Simulation summary

At the HSE06-D3(BJ)//r²SCAN+rVV10 level, the etch step (*GeCl)(*Si)2SiCl + HCl(g) → (*GeCl)(*Si)SiCl2 + *SiH (HCl breaking the Si-Si back bond) on chlorine-passivated Si$_{0.5}$Ge$_{0.5}$(100)-2×1 surface with a single Cl bonded to every dimer atom (reacting Si initially bonded to Cl (2.05 Å), Si (2.34 Å), Si (2.36 Å) and Ge (2.47 Å), breaking the 2.36 Å bond, cell area 1.22 nm²) (remark: not checked against measurements; one random arrangement of the alloy) shows an E$_{ads}$ of the reactant (negative if bound) of -0.17 eV and an energy of reaction (infinitely separated reactants to product) of 0.02 eV.
At the r²SCAN+rVV10 level, the reaction N-Si(NCO)3* + NH3 → N-Si(NCO)2(NH2)* + HNCO (co-reactant's ligand exchange; following N-H* + Si(NCO)4 → N-Si(NCO)3* + HNCO; the grafted Si is bonded to one NH of the surface) on β-Si$_{3}$N$_{4}$(0001) with respective NH$_{2}$ and NH surface densities of 6.0 and 6.0 nm⁻² (1.50 nm² supercell) (remark: not checked against measurements) shows an E$_{ads}$ before reaction (negative = bound) of -0.41 eV and an overall reaction energy at the most favourable site found (isolated reactants → isolated products) of 0.35 eV.
At the HSE06-D3(BJ)//r²SCAN+rVV10 level, the reaction O-Co(iPr-amd)* + H2 → O-CoH* + HiPr-amd (co-reactant's ligand exchange; following O-H* + Co(iPr-amd)2 → O-Co(iPr-amd)* + HiPr-amd; the grafted Co is bonded to one O and one OH of the surface; iPr-amd = N,N'-diisopropylacetamidinato) on α-cristobalite SiO$_{2}$(101) with 4.9 Q3 silanols (single Si-OH) per nm² (1.63 nm² surface cell) (remark: not checked against measurements; the reference surface isn't in its lowest form; the reference surface relaxed to a lower form) shows a reactant adsorption energy (negative if bound) of -0.08 eV, an E$_{rxn}$ (separated products vs. separated reactants) of 1.61 eV, a reaction energy from separated reactants to separated products, best site found of 1.43 eV, an energy of the adsorbed products relative to the separated reactants, before desorption of -0.13 eV and a desorption energy of the gaseous product of 1.74 eV.
According to HSE06-D3(BJ)//r²SCAN+rVV10, the etch step (*Ge)GeI3 + I(g) → *Ge• + GeI4(g) (I• breaking the last Ge-Ge back bond) on Ge(111), with one H on each top Ge atom (1.25 nm² cell) (remark: not checked against measurements; without the halogen atom's spin-orbit coupling) has a reactant adsorption energy before reaction (negative means binding) of -0.63 eV and an overall reaction energy at the most favorable site found, separated reactants to separated products of 0.37 eV.
According to HSE06-D3(BJ)//r²SCAN+rVV10, the ligand transfer F* + Al(CH3)3 → CH3* + AlF(CH3)2, which hands CH3 to a top Zr atom (originally bonded to 6 F) on β-ZrF4(-111) (1.80 nm² cell) (remark: not checked against measurements) has a reactant adsorption energy before reaction (negative means binding) of -0.75 eV, a reaction energy at infinite separation of both reactants and products of 0.34 eV, a ΔE from separated reactants to adsorbed products, prior to desorption of -1.10 eV and a product desorption energy of 1.44 eV.
According to HSE06-D3(BJ)//r²SCAN+rVV10, the etch step CF4(g) → CF3 (on 1 Si) + F (on 1 Si), with the surface's Si-Si parted (CF4 breaking its C-F bond) on clean 2×2 adatom–rest-atom reconstructed Si(111) (1.54 nm² surface cell) (remark: not checked against measurements) has a reactant adsorption energy before reaction (negative means binding) of -0.16 eV, a product energy with respect to the separated reactants of -1.97 eV and a reaction energy of the same dissociation from separated reactants to the lowest-energy product found (bonding may differ from the equation) of -2.96 eV.
At the RPBE//r²SCAN+rVV10 level, the etch step *Zn + *OH + HF(g) → *Zn-F + H2O(g) (HF turning OH into H2O) on hydroxylated wurtzite ZnO(10-10), with 3.0 terminal OH, 3.0 bridging OH and 3.0 H2O per nm² (1.34 nm² surface cell) (remark: not checked against measurements) shows an E$_{ads}$ of the reactant (negative if bound) of -0.55 eV, an energy of reaction for infinitely separated reactants and products of -0.39 eV, a reaction energy before product desorption (relative to isolated reactants) of -0.69 eV and a desorption energy of the gas-phase product of 0.29 eV.
According to r²SCAN+rVV10, the ligand transfer F* + AlCl(CH3)2 → CH3* + AlFCl(CH3), which hands CH3 to a top Zr atom (originally bonded to 5 F and 3 O; already with 2 CH3 in place of as many F) on fluorinated monoclinic ZrO$_{2}$($\bar{1}$11) surface at a F coverage of 18.0 nm⁻² (1.33 nm² surface cell) (remark: not checked against measurements; the starting surface has a lower form; the surface is metastable, as it has a lower form) has a reactant adsorption energy before reaction (negative means binding) of -1.42 eV.